Simulation summary

| crystal | space group | case | theory | remark | result |
|---|---|---|---|---|---|
| monoclinic hafnium oxide | P2$_1$/c, monoclinic | vacancy–N complex (VO–NO), O sites with 4 Hf ligands, mean bond length 2.20 Å, and 4 Hf ligands, mean bond length 2.20 Å, net spin moment 0 μB when the charge is -1 and 1 μB when it is -2, metastable geometry at charge -2 | hybrid DFT (HSE06) | the pair isn't bound at some charges; from an extrapolated curve; such values missed their lab check | E(q = -2, R$_{eq}$ of q = -1) − E(q = -2, R$_{eq}$ of q = -2) 0.66 eV; Huang–Rhys factor in charge state -2, starting from the geometry of charge state -1 17 |
| hafnium nitride | Fm-3m, cubic | substitutional Sn on the N site (SnN) | optB86b-vdW on r2SCAN geometries | not checked against measurements | dissolution energy of Sn with bulk Sn and N$_2$ as reference states 10.75 eV |